Calculations on Zr5TiN2 (Cmcm) with r2SCAN meta-GGA yield a net magnetic moment μ of 0.00 μB/atom. With r²SCAN+U, we obtain for MoIn3O6 (P1) a formation energy from the elements of -1.84 eV atom⁻¹. Calculations on a (20-1)-oriented surface of ReTiCa2O6 (P21/c) with r2SCAN meta-GGA yield a surface energy σ of 1.51 J m-2. Calculations on hexagonal GST (P-3m1) with r²SCAN+D4 yield a formation energy from the elements of -0.07 eV atom⁻¹. In the lab, Ge2Sb2Te5 (P-3m1) shows a formation enthalpy of -96.16 kJ/mol (layered tetradymite-like, 298 K, silver-saturated, extrapolated from 455-505 K, EMF of galvanic cells).